Simulation summary

Task: estimate the HSE03 result for trigonal Pt4Cu2Se3S3 (space group No. 156) (keeping the Pt4Ag2Se3S3 lattice) (remark: doubtful).
Answer: calculated bandgap energy 0.48 eV